Calculated properties

Crystal & Symmetry & Case & Functional & Remark & Result \\
\hline
alpha-quartz GeO$_2$ & - & Hf$_\text{Ge}$–V$_\text{O}$ complex, charge +2, atom: O with 1 Ge at 1.74 Å and 1 Hf at 1.97 Å, 1.9 Å from the defect & PBEsol ΔSCF on r²SCAN geometries & such values missed their lab check & core-level O 1s binding-energy shift (relative to the perfect crystal) 0.29 eV \\
HfO2/SiO2 on Si(001) & - & O atom (bonded to 1 Si at 1.61 Å and 2 Hf at 2.15 to 2.32 Å; 3.3 Å from the defect's centre; 0.4 Å into the amorphous HfO2 from the SiO2/HfO2 interface nearest the channel's lower face) at Si on Hf's site (charge 0; 1.9 Å into the amorphous HfO2 from the SiO2/HfO2 interface nearest the channel's lower face) in a stack & PBEsol ΔSCF on HSE06 geometries & atoms' shifts narrowly missed their lab check; one small model of the interface; includes a wider rearrangement of the stack; includes this model's interface dipole & core-level O 1s binding-energy shift (relative to the mean line inside the amorphous SiO2 on the channel's upper face without the defect) -0.96 eV; initial-state part of the O 1s shift (relative to the mean line inside the amorphous SiO2 on the channel's upper face without the defect) -0.34 eV; final-state (screening) part of the O 1s shift (relative to the mean line inside the amorphous SiO2 on the channel's upper face without the defect) -0.62 eV \\
monoclinic HfO$_2$(001) film on an amorphous SiO$_2$ substrate & - & O atom (bonded to 4 Hf at 2.14 to 2.27 Å; 2.4 Å from the defect's centre; 5.1 Å into the monoclinic HfO2 from the interface) at an O vacancy (charge 0; 5.9 Å into the monoclinic HfO2 from the interface) in a stack & HSE06 ΔSCF & atoms' shifts narrowly missed their lab check; one small model of the interface & core-level O 1s binding-energy shift (relative to the mean line inside the monoclinic HfO2 without the defect) 0.38 eV \\
La$_2$O$_3$(0001) (hexagonal, hydroxylated, 10.0 OH/nm²) & - & surface O atom (bonded to 2 H and La; donating an H bond to O; 0.7 Å above the adsorbate-free surface's top heavy atom) beside reacted SiHCl3 (split into Cl2HSi (on O) and Cl (on La)), coverage 0.83 per nm² & PBEsol ΔSCF on r²SCAN+rVV10 geometries & its lab check passed, but had no case like this; one of several forms of this termination; the surface is metastable, as it has a lower form; the substrate's O line converged slowly; other products may be lower; a little less sure, as it converged slowly & core-level O 1s binding-energy shift (relative to the substrate's own line) 3.71 eV \\
amorphous In-Ga-Zn oxide (In:Ga:Zn = 1:3:2) & - & O atom (neighbours Ga at 1.83 Å (which has 4 O), Ga at 1.89 Å (4 O), Zn at 2.18 Å (5 O), In at 2.50 Å (6 O); 3.86 Å from the defect) at an O vacancy (charge +2; the missing O was bonded to 3 Ga; nearest metals Ga at 1.9 Å, Ga at 2.1 Å, Ga at 2.4 Å, Ga at 3.3 Å and Ga at 3.3 Å) & LAK ΔSCF on r²SCAN geometries & not checked against measurements; a learned potential made the glass; includes a lasting rearrangement of the glass; without the cell's charged background, about 0.2 eV higher per unit of positive charge & core-level O 1s binding-energy shift (relative to its element's mean in the defect-free film) 0.80 eV \\
bare a-HfO$_2$ surface & - & O atom (in C5H7O2; bonded to C, and to Hf of the surface; one of 2 alike) of reacted acetylacetone (enol) (split into C5H7O2 (on Hf) and H (on O)), coverage 0.84 per nm² & PBEsol ΔSCF on r²SCAN+rVV10 geometries & not checked against measurements; one small patch, and a learned potential made the glass; other products may be lower & core-level O 1s binding-energy shift (relative to O bonded to C in gaseous Hacac) 0.32 eV \\
SiO2 on the polar faces of GaN & - & added O atom (bonded to 3 Ga at 1.89 to 1.90 Å; 1.0 Å into the GaN from the interface at the N face (000-1) of GaN) at an N dangling bond (backed by three Ga) with O in place of the N (charge 0; 1.0 Å into the GaN from the interface at the N face (000-1) of GaN) in a stack & HSE06 ΔSCF & atoms' shifts narrowly missed their lab check; one small model of the interface; includes this model's interface dipole & core-level O 1s binding-energy shift (relative to the mean line inside the amorphous SiO2 without the defect) -0.48 eV \\
amorphous indium gallium zinc oxide with an atomic ratio of In:Ga:Zn = 1:3:6 & - & O atom (neighbours Ga at 1.78 Å (which has 4 O), Zn at 1.96 Å (3 O), In at 2.12 Å (5 O); 2.52 Å from the defect) at an O vacancy with one H 2.4 Å away (charge -1; as H on metal; the missing O was bonded to 2 In, 1 Ga and 1 Zn; the metals nearest to the vacant site are In at 1.7 Å, Ga at 1.9 Å, Zn at 2.3 Å, In at 2.6 Å and Zn at 3.4 Å) & HSE06 ΔSCF on r²SCAN geometries & not checked against measurements; a learned potential made the glass; it may ionize in a larger cell; metals trap two of the electrons, and in HSE06 such forms are almost never as stable as charge +1; without the cell's charged background, about 0.2 eV higher per unit of positive charge & core-level O 1s binding-energy shift (relative to its element's mean in the defect-free film) -0.28 eV \\
amorphous indium gallium zinc oxide with an atomic ratio of In:Ga:Zn = 4:1:1 & - & O atom (of a hydroxyl; neighbours In at 2.16 Å (which has 6 O), In at 2.32 Å (6 O), In at 2.48 Å (6 O); H at 0.983 Å; 0.98 Å from the defect) at interstitial H (charge -1; as a hydroxyl; nearest metals In at 2.5 Å, In at 2.5 Å, Zn at 2.5 Å, In at 2.8 Å and In at 3.0 Å) & LAK ΔSCF on r²SCAN geometries & a learned potential made the glass; metals trap two of the electrons, and in HSE06 such forms are almost never as stable as charge +1; includes a lasting rearrangement of the glass; without the cell's charged background, about 0.2 eV higher per unit of positive charge & core-level O 1s binding-energy shift (relative to its element's mean in the defect-free film) 1.25 eV \\
glassy InGaZnO$_4$ & - & O atom (of those within 4 Å) whose 1s level changes most at an O vacancy holding one H (charge -1; with two electrons trapped on metals) & r²SCAN ΔSCF & not checked against measurements; a learned potential made the glass; without the cell's charged background, about 0.2 eV higher per unit of positive charge; most sites may ionize in a larger cell; some sites aren't minima in HSE06; some sites include a lasting rearrangement of the glass; most sites are probably less stable than at charge +1 & core-level O 1s binding-energy shift (relative to its element's mean in the defect-free film, mean over 66 sites) -0.38 eV; core-level O 1s binding-energy shift (relative to its element's mean in the defect-free film, lowest of 66 sites) -1.25 eV; core-level O 1s binding-energy shift (relative to its element's mean in the defect-free film, highest of 66 sites) 0.90 eV; core-level O 1s binding-energy shift (relative to its element's mean in the defect-free film, mean over the 6 sites where it's bonded to 2 Ga and 1 Zn) -0.21 eV; core-level O 1s binding-energy shift (relative to its element's mean in the defect-free film, mean over the 5 sites where it's bonded to 1 Ga and 2 Zn) -0.60 eV; core-level O 1s binding-energy shift (relative to its element's mean in the defect-free film, mean over the 9 sites where it's bonded to 2 In and 1 Ga) -0.28 eV \\
a-Al$_2$O$_3$ on a-InGaZn$_4$O$_7$ & - & O atom (bonded to 1 H at 0.99 Å, 1 Zn at 1.97 Å and 1 In at 2.16 Å; bonded to the added H; 6.3 Å into the amorphous InGaZn4O7 from the interface) at N on O's site with added H (charge +3; spin moment 1 μB; 5.8 Å into the amorphous InGaZn4O7 from the interface) in a stack & PBEsol ΔSCF on HSE06 geometries & atoms' shifts narrowly missed their lab check; one small model of the interface; the mean of any spin-split line; includes a wider rearrangement of the stack; atoms move off their sites & core-level O 1s binding-energy shift (relative to the mean line inside the amorphous InGaZn4O7 without the defect) 1.57 eV \\
HfO$_2$ on the In-terminated (001) face of InAs & - & O atom (bonded to 1 Si at 1.68 Å and 2 Hf at 2.15 to 2.40 Å; bonded to the added Si; 1.3 Å into the amorphous HfO2 from the interface) at an In dangling bond (backed by two As and one O) with Si in place of the In (charge +1; spin moment 1 μB; 0.1 Å into the InAs from the interface) in a stack & HSE06 ΔSCF & atoms' shifts narrowly missed their lab check; one small model of the interface; the mean of any spin-split line & core-level O 1s binding-energy shift (relative to the same atom without the defect) 1.39 eV \\
amorphous indium gallium zinc oxide with an atomic ratio of In:Ga:Zn = 3:1:1 & - & O atom (neighbours Zn at 2.09 Å (which has 4 O), In at 2.19 Å (5 O), In at 2.25 Å (5 O), In at 2.31 Å (4 O); 2.42 Å from the defect) at an O vacancy holding one H (charge -1; as H on metal; the missing O was bonded to 2 In and 2 Zn; nearest metals Zn at 1.8 Å, Zn at 1.9 Å, In at 2.1 Å, In at 2.6 Å and Zn at 3.7 Å) & LAK ΔSCF on r²SCAN geometries & not checked against measurements; a learned potential made the glass; it may ionize in a larger cell; metals trap two of the electrons, and in HSE06 such forms are almost never as stable as charge +1; without the cell's charged background, about 0.2 eV higher per unit of positive charge & core-level O 1s binding-energy shift (relative to its element's mean in the defect-free film) -0.40 eV \\
alpha-Al2O3 & R-3c & Ga on Al's site next to Hf on Al's site, charge +1, atom: O with 2 Al at 1.87 to 1.88 Å, 1 Ga at 2.11 Å and 1 Hf at 2.11 Å, 2.1 Å from the defect & PBEsol ΔSCF on r²SCAN geometries & such values missed their lab check & core-level O 1s binding-energy shift (relative to the perfect crystal) 0.33 eV \\
amorphous In-Zn oxide (In:Zn = 5:1) & - & O atom (neighbours In at 2.11 Å (which has 5 O), In at 2.16 Å (6 O), In at 2.31 Å (6 O), In at 2.36 Å (6 O)), defect-free, quenched sample 3 & HSE06 ΔSCF on r²SCAN geometries & not checked against measurements; a learned potential made the glass & core-level O 1s binding-energy shift (relative to its element's mean in the defect-free film) -0.08 eV \\
($\bar{1}$11)-oriented monoclinic ZrO$_2$ after surface hydroxylation (4.5 × 10¹⁴ OH/cm² in bridging sites) & - & O atom (bonded to H and C; donating an H bond to O) of intact adsorbed tBuCOOH, coverage 0.75 per nm² & r²SCAN ΔSCF on r²SCAN+rVV10 geometries & not checked against measurements; at best metastable, as a reacted form is lower & core-level O 1s binding-energy shift (relative to O bonded to H and C in gaseous tBuCOOH) -1.67 eV; initial-state part of the O 1s shift (relative to O bonded to H and C in gaseous tBuCOOH) -0.05 eV; final-state (screening) part of the O 1s shift (relative to O bonded to H and C in gaseous tBuCOOH) -1.62 eV \\
SiO$_2$/Si(111) stack (structure 2) & - & O atom (bonded to 1 Si at 1.55 Å; 0.0 Å from the defect's centre; 0.8 Å into the amorphous SiO2 from the interface) at an O dangling bond (backed by one Si) (charge -1; 0.8 Å into the amorphous SiO2 from the interface) in a stack & PBEsol ΔSCF on HSE06 geometries & atoms' shifts narrowly missed their lab check; one small model of the interface & core-level O 1s binding-energy shift (relative to the mean line inside the amorphous SiO2 without the defect) -5.15 eV; initial-state part of the O 1s shift (relative to the mean line inside the amorphous SiO2 without the defect) -3.08 eV; final-state (screening) part of the O 1s shift (relative to the mean line inside the amorphous SiO2 without the defect) -2.07 eV \\
amorphous Ga-Zn oxide (Ga:Zn = 1:5) & - & O atom (neighbours Ga at 1.92 Å (which has 4 O), Zn at 1.97 Å (4 O), Zn at 2.05 Å (4 O), Zn at 2.13 Å (3 O); 2.51 Å from the defect) at an O vacancy holding one H (charge -1; as H on metal; the missing O was bonded to 1 Ga and 3 Zn; nearest metals Ga at 1.6 Å, Zn at 1.8 Å, Zn at 2.1 Å, Zn at 2.7 Å and Ga at 3.2 Å) & LAK ΔSCF on r²SCAN geometries & not checked against measurements; a learned potential made the glass; metals trap two of the electrons, and in HSE06 such forms are almost never as stable as charge +1; without the cell's charged background, about 0.2 eV higher per unit of positive charge & core-level O 1s binding-energy shift (relative to its element's mean in the defect-free film) 0.27 eV \\
a-In-Ga-O (cation ratio In:Ga = 2:1) & - & O atom (of a hydroxyl; neighbours Ga at 1.87 Å (which has 5 O), In at 2.16 Å (6 O); H at 0.994 Å; 0.99 Å from the defect) at interstitial H (charge -1; as a hydroxyl; nearest metals Ga at 2.4 Å, In at 2.6 Å, Ga at 2.8 Å, In at 3.0 Å and In at 3.1 Å) & LAK ΔSCF on r²SCAN geometries & a learned potential made the glass; metals trap two of the electrons, and in HSE06 such forms are almost never as stable as charge +1; without the cell's charged background, about 0.2 eV higher per unit of positive charge & core-level O 1s binding-energy shift (relative to its element's mean in the defect-free film) 1.26 eV \\
a-Ga-Zn-O (cation ratio Ga:Zn = 5:1) & - & O atom (of a hydroxyl; neighbours Ga at 1.86 Å (which has 4 O), Ga at 1.89 Å (4 O); H at 1.001 Å; 1.0 Å from the defect) at an O vacancy holding two H (charge +2; as one H on metal and a hydroxyl; the missing O was bonded to 3 Ga; nearest metals Ga at 1.6 Å, Ga at 2.6 Å, Ga at 3.0 Å, Ga at 3.3 Å and Ga at 3.3 Å) & HSE06 ΔSCF on r²SCAN geometries & a learned potential made the glass; without the cell's charged background, about 0.2 eV higher per unit of positive charge & core-level O 1s binding-energy shift (relative to its element's mean in the defect-free film) 1.69 eV \\
interface model of orthorhombic Hf$_{0.5}$Zr$_{0.5}$O$_2$(100) on a-SiO$_2$ & - & O atom (bonded to 1 Si at 1.64 Å, 1 Hf at 2.15 Å and 1 Zr at 2.21 Å; 3.0 Å from the defect's centre; 0.1 Å into the orthorhombic Hf0.5Zr0.5O2 from the interface) at an O vacancy with added F (charge +1; 0.7 Å into the orthorhombic Hf0.5Zr0.5O2 from the interface) in a stack & PBEsol ΔSCF on HSE06 geometries & atoms' shifts narrowly missed their lab check; one small model of the interface; the alloy is an ordered stand-in & core-level O 1s binding-energy shift (relative to the same atom without the defect) 0.32 eV; initial-state part of the O 1s shift (relative to the same atom without the defect) 0.36 eV; final-state (screening) part of the O 1s shift (relative to the same atom without the defect) -0.04 eV \\
a-ZrO$_2$ on a-Al$_2$O$_3$ & - & O atom (bonded to 1 Al at 1.86 Å and 2 Zr at 2.09 to 2.14 Å; 0.3 Å from the defect's centre; 0.1 Å into the amorphous ZrO2 from the interface) at an O vacancy (charge +2; 0.1 Å into the amorphous Al2O3 from the interface) in a stack & r²SCAN ΔSCF on HSE06 geometries & atoms' shifts narrowly missed their lab check; one small model of the interface; includes a wider rearrangement of the stack; atoms move off their sites; the defect has rebonded away from its first site & core-level O 1s binding-energy shift (relative to the mean line inside the amorphous ZrO2 without the defect) 0.98 eV \\
hydroxylated wurtzite ZnO(10$\bar{1}$0) with 3.0 terminal OH, 3.0 bridging OH and 3.0 H$_2$O per nm² & - & O atom (in C2H3O2; bonded to C; accepting 2 H bonds from O) of reacted acetic acid (split into C2H3O2 (on Zn) and H (on O)), coverage 0.75 per nm² & HSE06 ΔSCF on r²SCAN+rVV10 geometries & not checked against measurements; other products may be lower & core-level O 1s binding-energy shift (relative to O bonded to C in gaseous AcOH) -1.74 eV \\
uncovered (111) face of iridium & - & O atom (in C2CoNO3; bonded to C; O-C 1.14 Å) of reacted Co(CO)3(NO) (split into C2CoNO3 (on Ir) and CO (on Ir)), coverage 0.98 per nm² & PBEsol ΔSCF on r²SCAN+rVV10 geometries & not checked against measurements; other products may be lower; a charge-transfer final state, so the main line may lie higher & core-level O 1s binding-energy shift (relative to O bonded to C in gaseous Co(CO)3(NO), after adding the adsorbate-free surface's work function) -2.26 eV \\
uncovered (110) face of tungsten & - & O atom (bonded to C, and to 2 W of the surface) of intact adsorbed CF3COOH, coverage 0.88 per nm² & r²SCAN ΔSCF on r²SCAN+rVV10 geometries & not checked against measurements & core-level O 1s binding-energy shift (relative to O bonded to C in gaseous CF3COOH, after adding the adsorbate-free surface's work function) -2.83 eV; initial-state part of the O 1s shift (relative to O bonded to C in gaseous CF3COOH, after adding the adsorbate-free surface's work function) 1.25 eV; final-state (screening) part of the O 1s shift (relative to O bonded to C in gaseous CF3COOH, after adding the adsorbate-free surface's work function) -4.08 eV \\
Mo(110)/m-HfO$_2$(010)/Mo(110) stack with 5.6 extra O atoms per nm² & - & O atom (bonded to 1 Hf at 1.97 Å and 2 Mo at 1.98 to 2.08 Å; 3.0 Å from the defect's centre; 1.3 Å outside the electrode's outer plane) at interstitial O (3.8 Å into the monoclinic HfO2(010) from the electrode's outer plane) in a stack & PBEsol ΔSCF on r²SCAN geometries & atoms' shifts narrowly missed their lab check; one small model of the interface; includes a wider rearrangement of the stack; atoms move off their sites & core-level O 1s binding-energy shift (relative to the same atom without the defect) -0.25 eV; initial-state part of the O 1s shift (relative to the same atom without the defect) 0.42 eV; final-state (screening) part of the O 1s shift (relative to the same atom without the defect) -0.67 eV \\
(0001)-oriented β-Si$_3$N$_4$ with surface concentrations of 6.0 × 10¹⁴ NH$_2$/cm² and 6.0 × 10¹⁴ NH/cm² & - & O atom (in C2CoNO3; bonded to C; one of 2 alike) of the adsorbed product of the step Co(CO)3(NO) → Co(CO)2(NO)* + CO, coverage 0.67 per nm² & r²SCAN ΔSCF on r²SCAN+rVV10 geometries & not checked against measurements; the product may have lower forms; less sure, as electrons probably drifted into a level that the hole pulls down & core-level O 1s binding-energy shift (relative to O bonded to C in gaseous Co(CO)3(NO)) -2.79 eV; final-state (screening) part of the O 1s shift (relative to O bonded to C in gaseous Co(CO)3(NO)) -1.04 eV \\
SiO2 on 4H-SiC(11-20) & - & O atom (bonded to 1 H at 0.97 Å and 2 Si at 1.79 to 1.80 Å; bonded to the added H; 0.5 Å into the amorphous SiO2 from the interface) at N on C's site with added H (charge +2; 0.5 Å into the 4H-SiC from the interface) in a stack & HSE06 ΔSCF & atoms' shifts narrowly missed their lab check; one small model of the interface & core-level O 1s binding-energy shift (relative to the mean line inside the amorphous SiO2 without the defect) 3.63 eV \\
a-In-Ga-O (cation ratio In:Ga = 1:2) & - & O atom (neighbours Ga at 1.84 Å (which has 5 O), Ga at 1.85 Å (4 O), In at 2.15 Å (6 O)), defect-free, quenched sample 7 & LAK ΔSCF on r²SCAN geometries & not checked against measurements; a learned potential made the glass & core-level O 1s binding-energy shift (relative to its element's mean in the defect-free film) -0.06 eV \\
a-Ga-Zn-O (cation ratio Ga:Zn = 1:2) & - & O atom (neighbours Ga at 1.81 Å (which has 4 O), Ga at 1.83 Å (4 O), Zn at 2.01 Å (4 O)), defect-free, quenched sample 3 & HSE06 ΔSCF on r²SCAN geometries & not checked against measurements; a learned potential made the glass & core-level O 1s binding-energy shift (relative to its element's mean in the defect-free film) 0.07 eV \\
amorphous HfO2 on amorphous In3GaZn2O8 & - & O atom (bonded to 1 Zn at 1.98 Å and 2 Hf at 2.02 to 2.04 Å; 2.2 Å from the defect's centre; 1.5 Å into the amorphous HfO2 from the interface) at an O vacancy with added NH (charge +2; 0.4 Å into the amorphous In3GaZn2O8 from the interface) in a stack & r²SCAN ΔSCF on HSE06 geometries & atoms' shifts narrowly missed their lab check; one small model of the interface; includes a wider rearrangement of the stack; the passivant doesn't stay bonded at the defect; a lower structure may be missing & core-level O 1s binding-energy shift (relative to the mean line inside the amorphous HfO2 without the defect) -0.15 eV \\
hydroxylated (001) surface of anatase TiO$_2$ with 4.7 terminal OH groups per nm² & - & O atom (in C4H11O3Ti; bonded to C and Ti, and to Ti of the surface) of the adsorbed product of the step O-Ti(OEt)3* + H2O → O-Ti(OH)(OEt)2* + EtOH (earlier: Ti(OEt)4 monomer binds at O-H and loses OEt as EtOH), coverage 0.78 per nm² & HSE06 ΔSCF on r²SCAN+rVV10 geometries & not checked against measurements; the real surface's full reconstruction is left out; the product may have lower forms & core-level O 1s binding-energy shift (relative to O bonded to C and Ti in gaseous Ti(OEt)4) 0.51 eV \\